a free-standing (010) film of 6 cation layers cut from polar orthorhombic (Pca21) HfO2, polar axis c, with 1 × (O added as a peroxide) on each face per 26 Å² cell / r2SCAN+rVV10 (remark: not checked against measurements) / layer-averaged bond length for cation layer 1 (layer 1 outermost, both faces averaged): 2.117 Å / layer-averaged bond length for cation layer 2 (layer 1 outermost, both faces averaged): 2.108 Å / layer-averaged bond length for cation layer 3 (layer 1 outermost, both faces averaged): 2.130 Å
free-standing ZrO2 slab (parent phase: monoclinic P21/c, orientation: (001), cation layers: 6), 2 NH3 adsorbed on each surface per 27 Å² cell / r2SCAN+rVV10 (remark: not checked against measurements) / layer-averaged bond length for cation layer 1 (layer 1 outermost, both faces averaged): 2.154 Å / layer-averaged bond length for cation layer 2 (layer 1 outermost, both faces averaged): 2.142 Å / layer-averaged bond length for cation layer 3 (layer 1 outermost, both faces averaged): 2.143 Å
freestanding (101)-oriented Hf0.5Zr0.5O2 thin film 8 cation layers thick, cut from the ferroelectric orthorhombic Pca2_1 phase, c-axis polarization, plane-by-plane Hf/Zr alternation, 1 extra F⁻ on the + surface and as many F in place of O on the − surface per 37 Å² cell / r2SCAN+rVV10 (remark: not checked against measurements) / average bond length in cation layer 1 from the positive polar surface: 2.065 Å / average bond length in cation layer 2 from the positive polar surface: 2.161 Å / average bond length in cation layer 3 from the positive polar surface: 2.152 Å / average bond length in cation layer 4 from the positive polar surface: 2.141 Å / average bond length in cation layer 5 from the positive polar surface: 2.138 Å / average bond length in cation layer 6 from the positive polar surface: 2.138 Å